Crystal	System	Method	Result
gaseous Rh(Me-amd)(cod)⁺	doublet, cation of: (1,5-cyclooctadiene)(N,N'-dimethylacetamidinato)rhodium	ωB97X-D3(BJ)	zero-point energy 8.645 eV
gaseous AsF	name: arsenic monofluoride	ωB97X-D3(BJ)	zero-point energy 0.043 eV; harmonic wavenumber 700 cm-1